HSE06-D3(BJ)//r²SCAN+rVV10 predicts that HfI4 adsorbed on a full inhibitor layer of acetylacetone (enol) (bound by Hacac + NH2* → C5H7O2* + NH3; 3.4 per nm²), less one molecule per cell, on amorphous Si3N4 with 4.3 NH2 and 4.3 NH per nm² (1.16 nm² cell) (remark: not checked against measurements; one patch of a glass that a learned potential made; the slab has a lower form) has a non-dissociative adsorption energy (negative if bound) of -1.79 eV. r²SCAN+rVV10 gives MoO2Cl2 adsorbed on a full inhibitor layer of (diethylamino)trimethylsilane (bound by SiMe3(NEt2) + H* → SiC3H9* + C4H11N; 2.8 per nm²) on amorphous SiO2 with 4.1 OH/nm² (cell footprint 1.45 nm²) (remark: not checked against measurements; one patch of a glass that a learned potential made; the slab has a lower form) a non-dissociative adsorption energy (negative if bound) of -0.47 eV. optB88-vdW//r²SCAN+rVV10 gives hexafluoroacetylacetone (enol) adsorbed on pristine TiN(100) (cell footprint 1.16 nm²) (remark: not checked against measurements) a non-dissociative adsorption energy (negative if bound) of -3.03 eV. HSE06-D3(BJ)//r²SCAN+rVV10 gives acetylacetone (enol) adsorbed on amorphous WO3 with 4.1 OH per nm² (a model of tungsten's native oxide) (1.46 nm² cell) (remark: not checked against measurements; one patch of a glass that a learned potential made) a non-dissociative adsorption energy (negative if bound) of -1.07 eV. optB88-vdW//r²SCAN+rVV10 gives NH3 adsorbed on bare Ru(0001) (1.01 nm² cell) (remark: not checked against measurements) a non-dissociative adsorption energy (negative if bound) of -1.15 eV. ωB97M-V//r²SCAN+rVV10 predicts that tricarbonyl(cycloheptatriene)molybdenum adsorbed on a full inhibitor layer of (dimethylamino)trimethylsilane (bound by SiMe3(NMe2) + H* → SiC3H9* + C2H7N; 2.7 per nm²) on amorphous Al2O3 with 7.2 OH/nm² (cell footprint 1.11 nm²) (remark: not checked against measurements; one patch of a glass that a learned potential made; the slab has a lower form) has a non-dissociative adsorption energy (negative if bound) of -0.89 eV. HSE06-D3(BJ)//r²SCAN+rVV10 predicts that MoCl5 adsorbed on a full inhibitor layer of (dimethylamino)trimethylsilane (bound by SiMe3(NMe2) + H* → SiC3H9* + C2H7N; 2.5 per nm²), less one molecule per cell, on amorphous HfO2 with 6.7 OH/nm² (cell footprint 1.19 nm²) (remark: not checked against measurements; includes a rearrangement of the surface; one patch of a glass that a learned potential made) has a non-dissociative adsorption energy (negative if bound) of -2.61 eV. rev-vdW-DF2//r²SCAN+rVV10 predicts that Mo(CO)6 adsorbed on a full inhibitor layer of CF3COOH (bound by CF3COOH → C2OF3* + O* + ½ H2; 3.4 per nm²), less one molecule per cell, on clean (110) facet of W (cell footprint 1.48 nm²) (remark: not checked against measurements; the adsorbed precursor has a lower state, perhaps behind a barrier) has a non-dissociative adsorption energy (negative if bound) of -1.03 eV. HSE06-D3(BJ)//r²SCAN+rVV10 predicts that tricarbonyl(trimethylenemethane)ruthenium adsorbed on a full inhibitor layer of bis(dimethylamino)dimethylsilane (bound by SiMe2(NMe2)2 + H* → SiC4H12N* + C2H7N; 2.3 per nm²), less one molecule per cell, on hydroxylated m-ZrO2(-111) with 4.5 bridging OH/nm² (cell footprint 1.33 nm²) (remark: not checked against measurements) has a non-dissociative adsorption energy (negative if bound) of -1.05 eV. optB88-vdW//r²SCAN+rVV10 gives tricarbonyl(2,3-dimethylbutadiene)ruthenium adsorbed on a full inhibitor layer of butanethiol (bound by BuSH → C4H9S* + ½ H2; 6.1 per nm²), less one molecule per cell, on clean (111) facet of Cu (cell footprint 1.48 nm²) (remark: not checked against measurements) a non-dissociative adsorption energy (negative if bound) of -0.81 eV. ωB97M-V//r²SCAN+rVV10 predicts that tricarbonyl(2,3-dimethylbutadiene)ruthenium adsorbed on AlN(0001), with NH2 on three in four of the top Al atoms and NH3 on the rest (1.00 nm² cell) (remark: not checked against measurements; the polar slab has an unscreened field) has a non-dissociative adsorption energy (negative if bound) of -0.71 eV. r²SCAN+rVV10 gives MoCl5 adsorbed on a full inhibitor layer of butanethiol (bound by BuSH + OH* → C4H9S* + H2O; 2.7 per nm²) on amorphous TiO2 with 4.1 OH/nm² (cell footprint 1.46 nm²) (remark: not checked against measurements; one patch of a glass that a learned potential made) a non-dissociative adsorption energy (negative if bound) of -1.62 eV. rev-vdW-DF2//r²SCAN+rVV10 gives tricarbonyl(trimethylenemethane)ruthenium adsorbed on a full inhibitor layer of acetic acid (bound by AcOH + OH* → C2H3O2* + H2O; 5.6 per nm²), less one molecule per cell, on Cu2O(100) with 5.6 bridging OH per nm² (a model of copper's native oxide) (1.43 nm² cell) (remark: not checked against measurements) a non-dissociative adsorption energy (negative if bound) of -0.56 eV. HSE06-D3(BJ)//r²SCAN+rVV10 gives B2H6 adsorbed on hydrogen-terminated silicon (110) surface with one H atom on each topmost Si (cell footprint 1.25 nm²) (remark: not checked against measurements) a non-dissociative adsorption energy (negative if bound) of -0.23 eV. r²SCAN+rVV10 gives tricarbonyl(2,3-dimethylbutadiene)ruthenium adsorbed on clean (110) facet of Mo (cell footprint 1.12 nm²) a non-dissociative adsorption energy (negative if bound) of -5.60 eV. optB88-vdW//r²SCAN+rVV10 predicts that Hf(NO3)4 adsorbed on bare C54 TiSi2(001) surface (cell footprint 1.57 nm²) (remark: not checked against measurements; a lower, reacted state exists; a structure isn't fully relaxed; includes a rearrangement of the surface; its electronic state is in doubt; the slab has a lower form) has a non-dissociative adsorption energy (negative if bound) of -3.95 eV.